| formula | symmetry | system | method | remark | result |
|---|---|---|---|---|---|
| SiMe2Cl2 adsorbed on bare C54-TiSi2(001) | - | coverage 0.64 per nm², reacted: split into SiC2H6Cl (on Si and Ti) and Cl (on Ti), 1 Si-Cl bond opened | rev-vdW-DF2 | not checked against measurements; the thin slab distorts; the surface is metastable, as it has a lower form; other products may be lower | adsorption energy with surface reaction, referenced to the gas-phase molecule (exothermic negative) -2.25 eV |
| monoclinic HfO2 | P21/c | Zr on Hf's site next to interstitial H, charge +1, atom: Hf with 7 O at 2.07 to 2.18 Å and 1 H at 2.35 Å, 2.4 Å from the defect | r²SCAN | - | QTAIM atomic charge of Hf in the ground state 2.64 e; Hf Bader charge variation ΔQ with respect to the perfect lattice -0.01 e |
| Al2O3 film on the Al0.25Ga0.75N(0001) substrate | - | Al atom (bonded to 3 N at 1.89 to 1.98 Å and 1 Ga at 2.68 Å; 1.8 Å from the defect's centre; 6.2 Å into the Al0.25Ga0.75N from the interface at the Ga face (0001) of Al0.25Ga0.75N) at an N vacancy (charge -1; 6.1 Å into the Al0.25Ga0.75N from the interface at the N face (000-1) of Al0.25Ga0.75N) in a stack | r²SCAN ΔSCF on HSE06 geometries | atoms' shifts narrowly missed their lab check; one small model of the interface; the glass has partly ordered; the frozen core made Al's shifts 12% off in test molecules | ΔBE (Al 2p, same atom, with defect minus without) -0.62 eV |
| c-In2O3 | - | V_{In}-Zn_{In} pair, in the lowest form on its migration path | HSE | the pair may not be bound; a rival form or path lies close; not checked against measurements | minimum principal component of the elastic dipole tensor, charge state -4, Fermi level at the valence band maximum (positive for expansion) 7.9 eV; intermediate principal component of the defect elastic dipole in charge state -4, Fermi energy at the valence-band maximum, positive for a defect that expands the host 8.7 eV; maximum principal elastic dipole, charge -4, E_F − E_VBM = 0 (positive for expansion) 13.4 eV |
| reaction Ru(dmbd)(CO)* → Ru(CO)* + dmbd* on Ru(10-15) | - | dmbd: 2,3-dimethylbutadiene | r²SCAN+rVV10//rev-vdW-DF2 | the same calculation in rev-vdW-DF2 missed its lab check; the saddle has no imaginary mode on a rigid slab; the barrier may be too low, as DFT didn't follow the whole path | activation energy from the adsorbed reactant 0.44 eV |
| amorphous In-Zn-O with In:Zn = 1:3 | - | O atom (bonded to 1 In and 3 Zn; 3.41 Å from the defect) at interstitial H (charge -1; as a hydroxyl; nearest metals Zn at 2.2 Å, Zn at 2.4 Å, Zn at 2.4 Å, Zn at 2.4 Å and Zn at 2.4 Å) | r²SCAN | not checked against measurements; a learned potential made the glass; it may ionize in a larger cell; metals trap two of the electrons, and in HSE06 such forms are almost never as stable as charge +1; without the cell's charged background, about 0.2 eV higher per unit of positive charge; with the core hole its sign may differ | O 1s binding energy shift without final-state effects, relative to the O average in the defect-free film 0.37 eV; O 1s binding energy shift in the initial-state approximation, relative to the same atom without the defect 0.20 eV |
| SiH(NMe2)3 adsorbed on Ir(111), with a quarter layer of O in fcc hollows (2×2) | - | coverage 0.98 per nm², intact | rev-vdW-DF2 | not checked against measurements; at best metastable, as a reacted form is lower in r2SCAN+rVV10 | binding energy to the surface (negative if bound) -1.77 eV |
| Mo(NH3)(CO)* dissociation to Mo(NH3)* + CO* on β-Mo2N(001) (Mo/N termination) | - | - | harmonic transition-state theory on RPBE//rev-vdW-DF2 | - | log10 of the rate constant of the forward reaction in s⁻¹ at 200 °C 7.6; log10 of the rate constant of the forward reaction in s⁻¹ at 300 °C 8.6; log10 of the rate constant of the forward reaction in s⁻¹ at 400 °C 9.2; log10(k_rev/s⁻¹) at 300 °C, per site at unit coverages 9.8 |
| OH-terminated α-cristobalite SiO2(101), 4.9 single SiOH/nm² | - | reaction O-AlMe(OiPr)* + H → O-AlMe* + iPrOH (ligand's removal by a hydrogen atom; following O-H* + AlMe2(OiPr) → O-AlMe(OiPr)* + CH4; the grafted Al is bonded to one O and one OH of the surface), 1.63 nm² cell | r²SCAN+rVV10 | - | transition-state Bader charge of the reacting Al atom 2.00 e; transition-state Bader charge of the reacting O atom -1.25 e; transition-state Bader charge of the reacting H atom 0.41 e |
| N-covered Al(111) at a coverage of 14.5 N atoms/nm², starting from the clean surface | - | 0.83 nm² cell | r²SCAN+rVV10 | a rebuilt layer, which a real surface needn't reach; from a provisional projection | mean ICOHP of the intact Al–Al back bonds before modification, for surface Al bonded to 3 N of the added atoms -2.03 eV; mean ICOHP of the intact Al–Al back bonds after modification, for surface Al bonded to 3 added N -0.77 eV |
| an isolated pair of neutral Ne and P atoms | - | lowest electronic state found, head-on collision, by centre-of-mass energy | scalar-relativistic r²SCAN | not checked against measurements | r_min at 1 eV 2.140 Å; r_min at 3 eV 1.767 Å; r_min at 10 eV 1.283 Å; r_min at 30 eV 1.014 Å; r_min at 100 eV 0.774 Å; r_min at 300 eV 0.572 Å |
| Si | Fd-3m | Sb on Si's site at the Frank partial of interstitial type, Burgers vector 1/3⟨111⟩, line along ⟨110⟩, fault plane (111), core structure: 5/7 ring, with every atom fourfold, one defect per 15.4 Å of line | r²SCAN | - | nearest-neighbor distance of Sb in bulk, q = +1 2.56 Å; net charge on the antimony atom from Löwdin population analysis, for the bulk defect with total charge +1 0.34 e |